DFT results

1. Gd2S3-type yttria (space group Pnma), (001)-plane biaxial strain: -0.8%: PBEsol (remark: doubtful) mh* (harmonic average over directions) 1.283 m_0
2. magnesium orthotitanate (space group Imma), (010)-plane biaxial strain: -0.8%: r2SCAN (remark: doubtful) mh* (harmonic average over directions) 2.166 m_0
3. Ag2SrBaTe2F2 (space group P4mm): mTASK mh* (harmonic average over directions) 0.643 m_0
4. hexagonal perovskite barium nickelate, (11-20)-plane biaxial strain: +2%: SCAN mh* (harmonic average over directions) 2.020 m_0
5. Pb2I3Br (space group P-3m1): r2SCAN mh* (harmonic average over directions) 0.858 m_0
6. InAlPt2Ta2 (space group P-4m2): PBEsol (remark: doubtful) mh* (harmonic average over directions) 0.194 m_0
7. C10H10Cl4N2Pt (space group C2/m), at 1.5 GPa: r²SCAN+D3(BJ) (remark: doubtful) mh* (harmonic average over directions) 4.868 m_0
8. Cd6K3Rb3AsP5 (space group P31m): r2SCAN mh* (harmonic average over directions) 0.121 m_0
9. Mg2HgS3 (space group P3m1): LDA mh* (harmonic average over directions) 0.365 m_0
10. lead metastannate (space group P4mm): PBEsol (remark: doubtful) mh* (harmonic average over directions) 1.668 m_0
11. Zn2SSe (space group R3m), P = 4.5 GPa: GLLB-SC mh* (harmonic average over directions) 0.336 m_0
12. TiHfBiKO6 (space group F-43m): LDA (remark: doubtful) mh* (harmonic average over directions) 1.442 m_0
13. C2H6N4Se2 (space group P21/c), +1.5% biaxial strain in the (001) plane: PBEsol+D3(BJ) mh* (harmonic average over directions) 1.313 m_0
14. YLiBr4 (space group P2/m): LDA (remark: doubtful) mh* (harmonic average over directions) 1.761 m_0
15. Al6GaSb4As3 (space group R3m): r2SCAN mh* (harmonic average over directions) 0.224 m_0
16. CdMgRb2F6 (space group Fm-3m), under biaxial strain of +2% in the (001) plane, other dimensions fixed: HLE16 (remark: doubtful) mh* (harmonic average over directions) 4.923 m_0
17. Cu4FeSi2S7 (space group C2): TASK (remark: not the ground state; doubtful) mh* (harmonic average over directions) 3.897 m_0
18. Sn5MgO6 (space group P4mm), (001)-plane biaxial strain: -2%: r2SCAN (remark: doubtful: the gap is so narrow that the bands may be inverted) mh* (harmonic average over directions) 1.083 m_0
19. Hf2GaRbO6 (space group P4/mmm), (110)-plane biaxial strain: +4.5%: PBEsol (remark: doubtful) mh* (harmonic average over directions) 1.952 m_0
20. C2H6N10O2 (space group P-1): LDA (remark: doubtful) mh* (harmonic average over directions) 5.670 m_0
21. alpha-B (space group R-3m), +1.6% uniaxial strain along [11-20], other dimensions held: TASK mh* (harmonic average over directions) 0.249 m_0; vs experiment: unstrained B (β-rhombohedral, R-3m): hole mass 1.8 m_e
22. Hf2Pb3S7 (space group I4/mmm): LAK mh* (harmonic average over directions) 0.933 m_0
23. C12H14N4O6Zn (space group P-1): r²SCAN+D3(BJ) (remark: doubtful) mh* (harmonic average over directions) 2.864 m_0
24. Zn4Pb6Se2TeS7 (space group Pm): WC mh* (harmonic average over directions) 0.580 m_0
25. C22H14N2O2S (space group C2/c), +0.8% biaxial strain in the (100) plane: HSE06+D3(BJ) (remark: doubtful) mh* (harmonic average over directions) 5.769 m_0
26. Al5InSbAs5 (space group Pmm2): r2SCAN mh* (harmonic average over directions) 0.372 m_0, shear modulus (VRH average) 39.15 GPa, VRH-averaged elastic modulus E 98.84 GPa, ν (Hill average) 0.262, Vickers hardness (empirical model) 5.912 GPa
27. ZnCd6MgS8 (space group P-42m), P = 1 GPa: TM mh* (harmonic average over directions) 0.402 m_0
28. NdCN2F (space group Cmcm): r²SCAN+SOC mh* (harmonic average over directions) 0.744 m_0, largest atomic spin magnetic moment 2.678 Bohr magnetons, largest single-atom μ_orb (magnitude) 0.439 Bohr magnetons
29. ZnCdMg2S4 (space group P3m1): TASK mh* (harmonic average over directions) 0.770 m_0
30. AlPO2Se2 (space group P1): PBEsol mh* (harmonic average over directions) 1.048 m_0, shear modulus (VRH average) 17.06 GPa, VRH-averaged elastic modulus E 41.20 GPa, ν (Hill average) 0.208, polycrystalline longitudinal sound velocity 3.753 km s⁻¹
31. Li2N2C2SO (space group Pm): r²SCAN+D3(BJ) (remark: doubtful) mh* (harmonic average over directions) 1.017 m_0
32. BiInSr2O2Te3 (space group Cm): r²SCAN+rVV10 mh* (harmonic average over directions) 0.419 m_0